First-principles data

- MoCp(CO)(NO) adsorbed on Mo(321): rev-vdW-DF2 (remark: some starts fell apart, so it may be short-lived) shortest adsorbate-surface Mo-Mo bond length 2.79 Å, shortest interfacial C–Mo bond, adsorbate C to surface Mo 2.19 Å, shortest interfacial O–Mo bond, adsorbate O to surface Mo 2.09 Å, shortest interfacial N–Mo bond, adsorbate N to surface Mo 2.02 Å, longest Mo-C bond length in the adsorbate 2.37 Å, longest intra-adsorbate C-C bond length 1.43 Å